First-principles data

Formula & Space group & Theory & Remark & Result \\
\hline
RuAl & P2/m & optB88-vdW & - & density of states N(E) averaged over approximately EF ± 0.4 eV 0.774 states/eV per atom \\
MoB3 & C2/m & PBEsol & - & bulk modulus K 282 GPa \\
Na2YSbTe4 & P2/m & PBEsol & - & lowest ω_opt(Γ) (< 0 if imaginary) 39.19 cm⁻¹ \\
calcium hexafluoroplumbate (CaPbF6) & R-3 & r2SCAN & - & ε∞ (isotropic average) 2.728; zero-frequency electronic refractive index (directional average) 1.652; Δn (ne − no) 0.093 \\
Mg2La2CuAgP4 & Cm & r2SCAN & - & reciprocal of the direction-averaged inverse hole effective mass 0.410 m0; highest Γ-point phonon frequency of the simulation cell 349.5 cm⁻¹; energy of mixing ΔE_mix (reference states: MgLaCuP2 and MgLaAgP2, both in space group P3m1) 0.289 meV atom⁻¹ \\
K4CaSnSe2Te2 & Pm & r2SCAN & - & mean atomic volume 41.2 Å³ per atom \\
yttrium palladium arsenide YPdAs & P6_3mc & MACE-MPA-0 (machine-learned potential) & - & bulk modulus K 104 GPa \\
In3As2Sb & P31m & PBEsol & - & ΔEf -0.13 eV per atom \\
vanadium titanium molybdenum silicide V2TiMoSi4 & Pmm2 & HSE06 & doubtful: it relaxed to a cell whose proportions differ from the given one's by over 8% & mean atomic volume 13.7 Å³ per atom \\
Rb2TeSOF4 & Cm & PBEsol & - & mean atomic volume 20.1 Å³ per atom \\
ScFBrI & R3m & SevenNet-l3i5+D3(BJ) (machine-learned potential) & - & lowest ω_opt(Γ) (< 0 if imaginary) 59.81 cm⁻¹ \\
gallium germanium telluride (GaGeTe) & C2/m & r²SCAN+rVV10 & - & lowest ω_opt(Γ) (< 0 if imaginary) 41.53 cm⁻¹ \\